Calculated properties

HSE06 run on 4H-silicon carbide, arsenic–chlorine complex (As(Si)–Cl(C)), on a hexagonal Si lattice site and a quasi-cubic C lattice site, total spin moment 1 μB in the +3 charge state and 0 μB in the +2 charge state (remark: the pair isn't bound at some charges; such energies were too low in their lab check) finished: Eem^vert (e⁻ capture, initial q = +3) = 1.77 eV, vertical defect-to-conduction-band transition energy, initial charge +2 = 2.81 eV, Eem^vert (h⁺ capture, initial q = +2) = 0.33 eV, vertical photoionisation energy for hole release from charge state +3 = 1.37 eV
r2SCAN run on diamond cubic silicon, platinum–oxygen complex (Pt(Si)–Oᵢ), μ_tot(q = +1) = 1 μB, μ_tot(q = 0) = 0 μB (remark: one charge would lose its carrier to a band; such energies were too low in their lab check) finished: Eem^vert (e⁻ capture, initial q = +1) = 0.69 eV, vertical photoionisation energy for hole release from charge state +1 = 0.08 eV
r2SCAN run on monoclinic hafnium oxide (space group P2₁/c, #14), titanium–hydrogen complex (Ti(Hf)–Hᵢ), μ_tot(q = -1) = 0 μB, μ_tot(q = -2) = 1 μB, q = -1 in a metastable atomic configuration (remark: one charge is never the lowest (negative U); the pair isn't bound at some charges; such energies were too low in their lab check) finished: Eem^vert (e⁻ capture, initial q = -1) = 0.16 eV, vertical defect-to-conduction-band transition energy, initial charge -2 = 2.02 eV
HSE06 run on ordered Hf₀.₅Zr₀.₅O₂ (space group Pc, #7), carbon–hydrogen complex (C(O)–Hᵢ), O site, CN = 1 Hf + 2 Zr, ⟨d⟩ = 2.11 Å, M = 0 μB (q = +1) and 1 μB (q = 0) (remark: a lower electronic state was found; one charge is never the lowest (negative U); the host also self-traps holes; such energies were too low in their lab check) finished: Eem^vert (h⁺ capture, initial q = 0) = 0.72 eV